DFT results

Calculations on K3Au5In (space group Imma) (r²SCAN geometry, a < c < b setting) with HSE06 + Boltzmann transport with a constant mean free path (remark: the same calculation in r2SCAN missed its lab check) yield an ordinary weak-field Hall coefficient at 295 K (negative if electron-like) (field along a) of -19.2 ×10⁻¹⁰ m³/C, an ordinary weak-field Hall coefficient at 295 K (negative if electron-like) (field along b) of -16.0 ×10⁻¹⁰ m³/C, an ordinary weak-field Hall coefficient at 295 K (negative if electron-like) (field along c) of -4.45 ×10⁻¹⁰ m³/C and an ordinary weak-field Hall coefficient at 295 K (negative if electron-like) (averaged over directions) of -13.2 ×10⁻¹⁰ m³/C. Calculations on a pair of neutral Li and B atoms in vacuum (lowest electronic state found, relative to the separated-atom limit) with scalar-relativistic CCSD(T) (remark: not checked against measurements) yield an interaction energy (0.05 Å apart) of 3294.9 eV, an interaction energy (0.07 Å apart) of 2137.0 eV, an interaction energy (0.1 Å apart) of 1314.6 eV, an interaction energy (0.125 Å apart) of 955.2 eV, an interaction energy (0.15 Å apart) of 727.7 eV and an interaction energy (0.2 Å apart) of 458.9 eV. With PBEsol on HSE06 geometries, we obtain for an N dangling bond (backed by three Ga) (charge -1; 1.0 Å into the GaN from the interface at the N face (000-1) of GaN; nearest its centre are N at 0.0 Å, Ga at 1.8 Å and Ga at 1.8 Å) in a stack of SiO2 on the polar faces of GaN (remark: atoms' shifts narrowly missed their lab check; one small model of the interface) an initial-state N 1s binding-energy shift caused by the defect (one atom 0.0 Å from the defect's centre) of -2.02 eV, an initial-state Ga 2p binding-energy shift caused by the defect (mean over 3 atoms 1.8 Å from the defect's centre) of -0.92 eV, an initial-state Ga 2p binding-energy shift caused by the defect (one atom 2.9 Å from the defect's centre) of -0.56 eV, an initial-state N 1s binding-energy shift caused by the defect (mean over 2 atoms 3.0 Å from the defect's centre) of -0.66 eV, an initial-state N 1s binding-energy shift caused by the defect (one atom 3.1 Å from the defect's centre, the lower in value of 2 sorts there) of -0.63 eV and an initial-state N 1s binding-energy shift caused by the defect (one atom 3.1 Å from the defect's centre, the higher in value of 2 sorts there) of -0.50 eV. Calculations on the gas-phase reaction MoOCl4 + Si(OCH3)(OSiH3)3 → MoO(OSi(OSiH3)3)Cl3 + CH3Cl (second reactant: a molecular model of a methoxy group; surface modeled: silica) with ωB97X-D3(BJ) (remark: the new group bends back onto the metal, which a surface may not allow) yield a reaction entropy at 298 K and 1 bar of -51.5 J/(mol K) and a zero-point contribution to the reaction enthalpy of -0.2 kJ/mol. With r2SCAN, we obtain for an H atom (neighbours In at 1.94 Å (which has 4 O), In at 1.97 Å (5 O), In at 2.18 Å (4 O); nearest O at 2.46 and 2.47 Å) at an O vacancy holding one H (charge -1; as H on metal; the missing O was bonded to 3 In and 1 Zn; nearest metals In at 1.7 Å, Zn at 2.0 Å, In at 2.5 Å, In at 2.7 Å and In at 2.8 Å) in amorphous InGaZnO4 of low density (5.53 g/cm³) (remark: such values missed their lab check, which had only other elements; a learned potential made the glass; it may ionize in a larger cell; metals trap two of the electrons, and in HSE06 such forms are almost never as stable as charge +1; the sign means little, as η is near 1) a quadrupole coupling C_Q of ²H of 0.023 MHz and a field-gradient asymmetry η of 0.92. With r2SCAN-D4/SMD//B3LYP-D4, we obtain for the aqueous cleavage of the Hf-N bond of Hf(NH2)3-NHHf(NH2)3 (a cluster model of a nitrogen-rich nitride of Hf) by acid hydrolysis with H3O⁺ (1 M etchant, +3 explicit H2O, hydrolytic cleavage) (remark: this method missed its lab check; the change with temperature is unreliable; the metal has fewer neighbors than in many solids, so may react far more easily than its film; the metal may hold too few waters; ωB97M-V's barriers on metals are below measured ones; forms with a further bridge, which can be much lower, were left out) a log10 of the Eyring rate per bond in s⁻¹ (80 °C, 1 mol/L of etchant) of 8.5 and a log10 of the Eyring rate per bond in s⁻¹ (160 °C, 1 mol/L of etchant) of 9.6. With LC-ωPBE-D3(BJ)/SMD//B3LYP-D4, we obtain for the aqueous SiF3-OSi(OH)3 + H3PO4 reaction (Si–O cleavage, SiO2 cluster model) (associative pathway, 3 additional explicit waters, etchant concentration 1 mol/L) (remark: this method missed its lab check) a Gibbs energy of the fourth transition state relative to the separated reactants (H transfer, 25 °C) of 37.0 kJ/mol, a Gibbs energy of the fourth intermediate relative to the separated reactants (adduct, 25 °C) of 35.0 kJ/mol, a Gibbs energy of the fifth transition state relative to the separated reactants (Si-O breaks, 25 °C) of 41.8 kJ/mol and a Gibbs energy of the product complex relative to the separated reactants (25 °C) of 11.8 kJ/mol. Calculations on w-AlN:In with In at 8.33% of cation sites ((0001) film, -3% epitaxial strain, one Al44In4N48 SQS supercell) with r2SCAN (remark: the same calculation in r2SCAN+rVV10 missed its lab check) yield an optical permittivity perpendicular to c of 4.29 and an optical permittivity along c of 4.58. Calculations on 3L-MoS2 with the stacking sequence AbA CaC AcA (stacking sequence read from the bottom up, capital letters denote anions) with LDA (remark: not checked against measurements) yield a valence band maximum relative to the vacuum above of -5.480 eV and a conduction band minimum relative to the vacuum above of -4.539 eV. Calculations on SrIrGe3 (space group I4mm) (r2SCAN structure) with PBEsol + Boltzmann transport with a constant mean free path (remark: not checked against measurements) yield a transverse orbital magnetoresistance Δρ/ρ (averaged over three axes, with field times mean free path at 100 T nm) of 0.79 %, a transverse orbital magnetoresistance Δρ/ρ (averaged over three axes, with field times mean free path at 1000 T nm) of 30 %, a longitudinal orbital magnetoresistance Δρ/ρ (averaged over three axes, with field times mean free path at 100 T nm) of 0.32 % and a longitudinal orbital magnetoresistance Δρ/ρ (averaged over three axes, with field times mean free path at 1000 T nm) of 11 %. Calculations on the recoil ejection of Cl from the surface of amorphous HfO2 with 6.7 OH per nm², then modified (OH replaced by Cl: 0.8 per nm²) (PKA: outermost Cl with 1 Cl–Hf bond to the surface, E_PKA = 6.414 eV, direction: outward normal, cell: 1.19 nm², temperature: 0 K, one trajectory) with r2SCAN molecular dynamics (remark: the fragment may still share charge with the slab where its flight was stopped; a learned potential made the glass) yield a greatest force pulling the Cl back of 1.80 eV/Å, a rise of the Cl at the greatest force of 0.76 Å, an angle of its flight from the normal (as the Cl comes clear) of 7 degrees, a kinetic energy of its lateral motion (as the Cl comes clear) of 0.04 eV, a kinetic energy of the slab (as the Cl comes clear) of 0.09 eV and a largest displacement in the slab (as the Cl comes clear) of 0.34 Å. Calculations on an O atom (bonded to 2 Ga and 2 Zn; 3.03 Å from the defect) at an O vacancy holding one H (charge -1; as H on metal; the missing O was bonded to 2 Ga and 1 Zn; nearest metals Ga at 1.6 Å, Ga at 1.7 Å, Zn at 2.1 Å, Zn at 2.6 Å and Zn at 3.5 Å) in amorphous Ga-Zn-O with Ga:Zn = 1:2 with r2SCAN (remark: such values missed their lab check; a learned potential made the glass; metals trap two of the electrons, and in HSE06 such forms are almost never as stable as charge +1; the sign means little, as η is near 1) yield a quadrupole coupling C_Q of ¹⁷O of 1.38 MHz and a field-gradient asymmetry η of 0.94.